Calculated properties

harmonic transition-state theory on optB88-vdW//rev-vdW-DF2 predicts that the reaction Ru(cod)(CO)3* → Ru(CO)3* + cod* on Ru(0001) precovered with 7.5 NH per nm² (1.59 nm² cell, cod: 1,5-cyclooctadiene) (remark: the same calculation in rev-vdW-DF2 missed its lab check on clean surfaces' barriers; the layer has a lower arrangement that the search missed; only an estimate, as no saddle converged; may be too fast, as any rise to the separated fragments isn't counted) has a log10 of the reactive sticking coefficient at 300 °C, neglecting site blocking by the layer of 0.0. harmonic transition-state theory on r2SCAN+rVV10//rev-vdW-DF2 gives dissociation of adsorbed N₂H₄ into 2 adsorbed NH₂ on Rh(111) at a F precoverage of 11.9 nm⁻² (1.01 nm² cell) (remark: the same calculation in rev-vdW-DF2 missed its lab check on clean surfaces' barriers; any barrier to entering the layer is left out; the slab's lower magnetic state isn't used) a log10 of the reactive sticking coefficient at 300 °C, neglecting site blocking by the layer of 0.0. harmonic transition-state theory on rev-vdW-DF2 predicts that the reaction N2O* → NO* + N* on Mo(110) precovered with 1.8 CH2CHCHCH2 per nm² (1.12 nm² cell) (remark: this method missed its lab check on clean surfaces' barriers; the layer has a lower arrangement that the search missed; the layer rearranges into a higher form than its reference, and a lower one may exist) has a log10 of the reactive sticking coefficient at 300 °C, neglecting site blocking by the layer of 0.0. harmonic transition-state theory on rev-vdW-DF2 gives the reaction Ir(CH2CHCHCH2)(Cp)* → Ir(Cp)* + CH2CHCHCH2* on Ir(211) precovered with 7.7 NH per nm² (1.82 nm² cell) (remark: this method missed its lab check on clean surfaces' barriers; the barrier may be too high, as the path starts above the reactants' lowest state; any barrier to entering the layer is left out; may be too fast, as any rise to the separated fragments isn't counted) a log10 of the reactive sticking coefficient at 300 °C, neglecting site blocking by the layer of 0.0.